Calculations on the (110) surface of PdZnAl (F-43m) (6.2 Å film) with DFT-PBE (remark: doubtful: it includes the strain energy of another functional's geometry) yield a surface energy of 1.0 J/m². Calculations on a Heusler SnMnNi2(110) slab (Fm-3m) (d_slab = 4.2 Å) with DFT-PBE (remark: doubtful: it includes the strain energy of another functional's geometry) yield a surface energy of 1.4 J/m². Calculations on the (0001) surface of ilmenite-type MnNiO3 (R-3) (4.6 Å film) with PET-OMat-S (machine-learned potential) (remark: not the ground state) yield a surface energy of 0.9 J/m². Calculations on a Pb2SeS(110) slab (P4/mmm) (d_slab = 9.2 Å) with DFT-PBEsol (remark: doubtful: it includes the strain energy of another functional's geometry) yield a surface energy of 0.3 J/m². With PET-OMAD-S (machine-learned potential), we obtain for a TiAl3-type Ga3Nb(100) slab (d_slab = 7.7 Å) a surface energy of 1.6 J/m². With DFT (LDA), we obtain for the (100) surface of CoNiSi4 (C2/m) (12.3 Å film) (remark: doubtful: it includes the strain energy of another functional's geometry) a surface energy of 1.6 J/m². Calculations on an InCu2La(110) slab (Fm-3m) (d_slab = 9.6 Å) with PBE+D4 (remark: doubtful: it includes the strain energy of another functional's geometry) yield a surface energy of 1.3 J/m². Calculations on a carborundum(11-20) slab (R-3m) (d_slab = 6.1 Å) with PET-OMAD-S (machine-learned potential) yield a surface energy of 2.5 J/m². Experiment gives SiC (hexagonal, P63mc) a mean surface energy of 3 J/m². Calculations on a GaInAsSb(11-20) slab (P3m1) (d_slab = 4.3 Å) with DFT-PBEsol yield a surface energy of 0.4 J/m². Calculations on a double perovskite strontium magnesium tungstate(100) slab (I4/m) (d_slab = 5.5 Å) with DFT-r2SCAN yield a surface energy of 1.3 J/m². With DFT-PBEsol, we obtain for an AlInSc3N5(010) slab (Imm2) (d_slab = 9.0 Å) a surface energy of 1.1 J/m². With r²SCAN+D3(BJ)-ATM, we obtain for a cubic GaMo4S8(001) slab (d_slab = 14.5 Å) (remark: doubtful: it includes the strain energy of another functional's geometry) a surface energy of 0.6 J/m². Calculations on the (110) surface of rock-salt BaTe (Fm-3m) (19.7 Å film) with RPBE+D3 (remark: doubtful: it includes the strain energy of another functional's geometry) yield a surface energy of 0.6 J/m². With DFT-r2SCAN, we obtain for an orthorhombic ytterbium(II) hydride(110) slab (d_slab = 7.4 Å) (remark: doubtful: it includes the strain energy of another functional's geometry) a surface energy of 1.0 J/m². Calculations on the (001) surface of MgHf2O5 (Cmcm) (15.5 Å film) with DFT-PBEsol yield a surface energy of 1.8 J/m². Calculations on a GeSiO4(100) slab (Cmmm) (d_slab = 6.1 Å) with WC (remark: doubtful: it includes the strain energy of another functional's geometry) yield a surface energy of 1.1 J/m². With r²SCAN+rVV10, we obtain for the (110) surface of TiZrCN (P4/mmm) (11.2 Å film) (remark: doubtful: it includes the strain energy of another functional's geometry) a surface energy of 1.6 J/m². Calculations on a β-gallium mononitride(110) slab (d_slab = 9.6 Å) with DFT-PBE yield a surface energy of 1.7 J/m². With PET-OMat-S+D3(BJ) (machine-learned potential), we obtain for a Ga2BAs3(11-20) slab (P3m1) (d_slab = 7.7 Å) a surface energy of 0.7 J/m². Calculations on the (11-20) surface of Zn4S3Se (P3m1) (5.7 Å film) with DFT-r2SCAN yield a surface energy of 0.5 J/m². Calculations on a SrIn3(0001) slab (P6_3/mmc) (d_slab = 10.0 Å) with WC (remark: doubtful: it includes the strain energy of another functional's geometry) yield a surface energy of 0.6 J/m². With MACE-MPA-0 (machine-learned potential), we obtain for an InNi2YLu(010) slab (Amm2) (d_slab = 3.8 Å) a surface energy of 1.2 J/m². Calculations on a rocksalt lead monoselenide(110) slab (d_slab = 14.9 Å) with RPBE (remark: doubtful: it includes the strain energy of another functional's geometry) yield a surface energy of 0.2 J/m². With r²SCAN+D3(BJ)-ATM, we obtain for a boron monophosphide(11-20) slab (R-3m) (d_slab = 6.4 Å) a surface energy of 2.3 J/m². Calculations on a NiLaSi(110) slab (I4_1md) (d_slab = 7.3 Å) with DFT-r2SCAN yield a surface energy of 1.2 J/m². With DFT (LDA), we obtain for the (100) surface of ScNbSi2 (Pmn21) (7.4 Å film) (remark: doubtful: it includes the strain energy of another functional's geometry) a surface energy of 2.2 J/m². With PET-OMat-S (machine-learned potential), we obtain for the (11-20) surface of GaAlP2 (P3m1) (7.8 Å film) a surface energy of 0.7 J/m². With WC, we obtain for the (11-20) surface of CuYOS (R3m) (9.5 Å film) (remark: doubtful: it includes the strain energy of another functional's geometry) a surface energy of 1.0 J/m². Calculations on a HP3-silicon(IV) sulfide(110) slab (d_slab = 6.0 Å) with PET-OMat-S+D3(BJ) (machine-learned potential) yield a surface energy of 0.8 J/m². With PW91, we obtain for a copper(110) slab (d_slab = 10.1 Å) a surface energy of 1.9 J/m². In the lab, Cu (Fm-3m) shows a mean surface energy of 1.72 J/m² (at melting point). Calculations on the (100) surface of Mn2Sb (P4/nmm) (3.9 Å film) with DFT-PBEsol (remark: not the ground state) yield a surface energy of 1.3 J/m². With PET-OMat-S (machine-learned potential), we obtain for the (110) surface of HfTiNi2Sn2 (Pmn21) (7.6 Å film) a surface energy of 1.9 J/m².